First-principles data

B3LYP-D4/C-PCM with no outer waters predicts that [Ru(C₆H₅O₃)(H₂O)₄]2+ (solvent: water) (octahedral, doublet, ligand bound by 1 carbonyl O and 1 phenolic O; ligand, in any protonation state: maltolate) has a highest harmonic wavenumber of 3795 cm-1.
B3LYP-D4/C-PCM with no outer waters gives aqueous [Au(C2O4)(OH)]²⁻ (linear, singlet, ligand bound by 1 carboxyl O; ligand, in any protonation state: oxalate) a highest harmonic wavenumber of 3784 cm-1.
B3LYP-D4/C-PCM with no outer waters predicts that the aqueous [Al(C₂O₄)(H₂O)₄]⁺ ion (octahedral, singlet, ligand bound by 2 carboxyl O; ligand, in any protonation state: oxalate) has a highest harmonic wavenumber of 3805 cm-1.
B3LYP-D4/C-PCM with no outer waters gives aqueous [CeF4(H2O)2]⁻ (distorted octahedral, doublet) a highest harmonic wavenumber of 3818 cm-1.
B3LYP-D4/C-PCM with no outer waters gives aqueous [Fe(C2H7NO)(H2O)4]²⁺ (octahedral, quintet, ligand bound by 1 alcohol OH and 1 amine N, protonated at coordinated alcohol O; ligand, in any protonation state: ethanolamine) a highest harmonic wavenumber of 3833 cm-1.
B3LYP-D4/C-PCM with no outer waters gives [Fe(NH₃)₂(H₂O)₄]2+ (solvent: water) (octahedral, S = 2) a highest harmonic wavenumber of 3834 cm-1.
B3LYP-D4/C-PCM with no outer waters predicts that the [WO₂F₃(OH)]²⁻ anion in water (singlet state, distorted octahedral geometry) has a highest harmonic wavenumber of 3794 cm-1.
B3LYP-D4/C-PCM with no outer waters predicts that the aqueous [FeCl₆]³⁻ ion (octahedral, S = 5/2) has a highest harmonic wavenumber of 243 cm-1.
B3LYP-D4/C-PCM with no outer waters predicts that the aqueous [Zn(C₂H₄NO₂)(H₂O)₄]⁺ ion (octahedral, singlet, ligand bound by 1 O on N and 1 carbonyl O, protonated at amide N; ligand, in any protonation state: acetohydroxamate) has a highest harmonic wavenumber of 3828 cm-1.
B3LYP-D4/C-PCM with no outer waters predicts that the neutral complex [PbF₂(H₂O)] in water (distorted trigonal pyramidal, singlet) has a highest harmonic wavenumber of 3819 cm-1.
B3LYP-D4/C-PCM with no outer waters predicts that [Hf(C₄H₄O₆)(H₂O)₆]2+ (solvent: water) (square antiprismatic, singlet, ligand bound by 1 alcohol O and 1 carboxyl O, protonated at alcohol O and carboxyl O; ligand, in any protonation state: L-tartrate) has a highest harmonic wavenumber of 3820 cm-1.
B3LYP-D4/C-PCM with no outer waters predicts that [VOCl₂(OH)(H₂O)]- in aqueous media (distorted trigonal bipyramidal, doublet) has a highest harmonic wavenumber of 3806 cm-1.
B3LYP-D4/C-PCM with no outer waters predicts that the triply charged cation [Ga(C₇H₆N₂)(H₂O)₅]³⁺ in water (octahedral, singlet, ligand bound by 1 ring N, protonated at ring N; ligand, in any protonation state: benzimidazole) has a highest harmonic wavenumber of 3789 cm-1.
B3LYP-D4/C-PCM with no outer waters gives the [TiO(C₆H₄O₂)(OH)₂]²⁻ anion in water (distorted square pyramidal, singlet, ligand bound by 2 phenolic O; ligand, in any protonation state: catecholate) a highest harmonic wavenumber of 3819 cm-1.
B3LYP-D4/C-PCM with no outer waters predicts that the triply charged cation [Ga(C₂H₄N₄)(H₂O)₅]³⁺ in water (octahedral, singlet, ligand bound by 1 ring N, protonated at ring N; ligand, in any protonation state: 3-amino-1,2,4-triazole) has a highest harmonic wavenumber of 3788 cm-1.
B3LYP-D4/C-PCM with no outer waters gives [AuBr(H₂O)₃]2+ (solvent: water) (sq. planar, 2S + 1 = 1) a highest harmonic wavenumber of 3721 cm-1.
B3LYP-D4/C-PCM with no outer waters gives [Fe(C₂H₈N₂)(OH)(H₂O)₃]2+ (solvent: water) (octahedral, sextet, ligand bound by 2 amine N; ligand, in any protonation state: ethylenediamine) a highest harmonic wavenumber of 3821 cm-1.
B3LYP-D4/C-PCM with no outer waters predicts that [MoO₃(C₉H₆NO)(H₂O)]- in aqueous media (distorted octahedral, singlet, ligand bound by 1 phenolic O and 1 ring N; ligand, in any protonation state: 8-hydroxyquinolinate) has a highest harmonic wavenumber of 3836 cm-1.
B3LYP-D4/C-PCM with no outer waters gives aqueous [MoO3Cl2(H2O)]²⁻ (distorted octahedral, singlet) a highest harmonic wavenumber of 3757 cm-1.
B3LYP-D4/C-PCM with no outer waters gives the aqueous [VF₂(OH)(H₂O)₃]⁺ ion (octahedral, one unpaired electron) a highest harmonic wavenumber of 3817 cm-1.
B3LYP-D4/C-PCM with no outer waters gives aqueous [TiF4(H2O)2]⁻ (octahedral, doublet) a highest harmonic wavenumber of 3834 cm-1.
B3LYP-D4/C-PCM with no outer waters predicts that aqueous [In(NH2OH)(OH)(H2O)4]²⁺ (octahedral, singlet, ligand bound by 1 O on N, protonated at amine N; ligand, in any protonation state: hydroxylamine) has a highest harmonic wavenumber of 3803 cm-1.
B3LYP-D4/C-PCM with no outer waters gives the aqueous [Ce(C₂O₄)(H₂O)₆]⁺ ion (dodecahedral, doublet, ligand bound by 2 carboxyl O; ligand, in any protonation state: oxalate) a highest harmonic wavenumber of 3840 cm-1.
B3LYP-D4/C-PCM with no outer waters gives the aqueous [Ru(SO₄)(H₂O)₅]⁺ ion (octahedral, doublet, ligand bound by 1 sulfuryl O; ligand, in any protonation state: sulfate) a highest harmonic wavenumber of 3782 cm-1.